hexagonal AlCoTi(10-10) slab (P-62m), slab thickness = 19.9 Å by r²SCAN => average nearest-neighbor distance ⟨dNN⟩ 2.450 Å, slab thickness between the outermost nuclei 18.25 Å, minimum atomic pair distance r_min 2.373 Å
La2Sc2Bi2P (I4/mmm), (100) surface, 4.8 Å film by r²SCAN => surface formation energy 0.79 J/m^2
tetragonal Pd₈Rh(110) slab (I4/mmm), slab thickness = 17.4 Å by r²SCAN+SOC => WF 5.02 eV
tetragonal NbNiSi(100) slab (P4/nmm), slab thickness = 7.1 Å by r²SCAN => WF 4.34 eV
monoclinic Mo₅Nb₂V₅ (C2/m), neutral antisite vanadium on the Nb sublattice, cell size N_atoms = 36 by r²SCAN+SOC => N(E) within ~0.4 eV of EF 0.912 states/eV per atom
hexagonal AlIn₂N₃ (P6₃mc), neutral vacant N site (Va_N) (next to 3 Al and 1 In), relative to the pure elements, supercell of 48 atoms by PET-OMat-S (machine-learned potential) => defect formation energy 2.87 eV
tetragonal Ir₄Mo₅Ni (P4/mmm) by r²SCAN => volume per atom 14.4 Å^3/atom
tetragonal CoFe₃Ni₁₂ (P4/mmm) by r²SCAN => lattice parameter a 3.500 Å, c-axis length 14.10 Å
monoclinic PtTe₅(100) slab (P2/m), slab thickness = 20.4 Å by HSE => calculated Eg 0.00 eV
cubic HgTb(110) slab (Pm-3m), slab thickness = 10.4 Å by GGA-PBEsol => N(E) within ~0.2 eV of EF 4.360 states/eV per atom, spin polarisation near the Fermi level -77.89 %, largest atomic spin magnetic moment 5.751 μ_B
rhombohedral CoNiSi₃Ta(11-20) slab (R3m), slab thickness = 5.8 Å by GGA-PBEsol => N(E) within ~0.2 eV of EF 0.449 states/eV per atom
tetragonal Al₂CrCuIr₂Zr₂ (P-4m2), Pt replacing Ir (Pt_Ir) (site 2 of 2), substituted fraction x = 1/8 by GGA-PBEsol => substitutional energy -0.23 eV
trigonal N₂STh₂ (P-3m1) by HSE => volume per atom 19.2 Å^3/atom
monoclinic Cd₃Se₃TeZn (Pm) by HSE => calculated width of the largest electronic gap close to EF 1.538 eV, calculated highest occupied to lowest unoccupied eigenvalue gap 1.538 eV
In2F3 (C2/m), (010) surface, 8.6 Å film by EV93 => electron affinity (EA) 3.08 eV
Hf₂S₄Se₂Zr, vanadium replacing Zr in a sheet, substituted fraction x = 1/4 by r²SCAN+rVV10 => ionization potential 6.39 eV
rhombohedral N₂ScZr(11-20) slab (R-3m), slab thickness = 11.2 Å by r²SCAN+SOC => WF 2.49 eV
trigonal F₆Na₂Sn (P-31m) by HSE => lattice parameter a 5.489 Å, c-axis length 4.777 Å
Cu2GeTe3 (Cm), Ir substituting for Ge, 1 in 5 by r²SCAN => lattice parameter a 7.302 Å, b-axis length 12.56 Å, c-axis length 4.282 Å, average bond length at the dopant site (4 nearest neighbors) 2.541 Å, change in average atomic volume -1.263 %
IrRhW₂, (110) film, ~8 Å thick, outermost Rh replaced by Ni by GGA-PBEsol => average nearest-neighbor distance ⟨dNN⟩ 2.590 Å, z_max − z_min of the atomic positions 5.610 Å, distance from a substituent to the closest unsubstituted atom of the slab 2.538 Å
I₅In₄Rb, (100) film, thickness ≈ 11 Å, indexed as {310} in the underlying cubic cell, Li substituted for the outermost In by HSEsol => electron affinity (EA) 2.50 eV
C40 TiSi2 (P6222), (11-20) surface, 8.6 Å film by r²SCAN => average nearest-neighbor distance ⟨dNN⟩ 2.521 Å, slab thickness between the outermost nuclei 7.018 Å, minimum atomic pair distance r_min 2.471 Å
monoclinic N₃ScW (P2₁/m) by GGA-PBEsol (remark: without LO-TO splitting) => highest phonon wavenumber at q = 0 (without LO–TO splitting) 965 cm^-1
tetragonal Co₃Zn(110) slab (P4/mmm), slab thickness = 7.1 Å by SOGGA => N(E) within ~0.2 eV of EF 1.210 states/eV per atom, spin polarisation near the Fermi level -67.82 %, largest atomic spin magnetic moment 1.773 μ_B